DFT results

r2SCAN meta-GGA gives a Ga atom (bonded to 5 O; 3.68 Å from the defect) at interstitial H (charge -1; as H on metal; nearest metals In at 1.9 Å, In at 1.9 Å, Ga at 2.8 Å, Ga at 2.8 Å and Zn at 3.2 Å) in amorphous InGaZnO4 (a-InGaZnO4) (remark: not checked against measurements; a learned potential made the glass; usually not the lowest form at this charge; includes a lasting rearrangement of the glass; without the cell's charged background, about 0.2 eV higher per unit of positive charge; with the core hole its sign may differ) an initial-state Ga 1s core-level shift (CLS) from the mean Ga binding energy in the defect-free film of 0.36 eV and a Ga 1s binding energy shift without final-state effects, relative to the same atom in the absence of the defect of -0.11 eV.
r2SCAN meta-GGA gives a Ga atom (neighbours O at 1.85, 1.86 and 1.86 Å; H at 1.58 Å; nearest metal Zn at 2.89 Å; 1.58 Å from the defect) at interstitial H (charge -1; as H on metal; nearest metals Ga at 1.6 Å, Zn at 2.1 Å, Zn at 3.0 Å, In at 3.2 Å and Zn at 3.3 Å) in a-In–Ga–Zn–O with cation ratio In:Ga:Zn = 1:1:2 (remark: not checked against measurements; a learned potential made the glass; usually not the lowest form at this charge; includes a lasting rearrangement of the glass; without the cell's charged background, about 0.2 eV higher per unit of positive charge; with the core hole its sign may differ) an initial-state Ga 1s core-level shift (CLS) from the mean Ga binding energy in the defect-free film of 0.07 eV and a Ga 1s binding energy shift without final-state effects, relative to the same atom in the absence of the defect of 0.35 eV.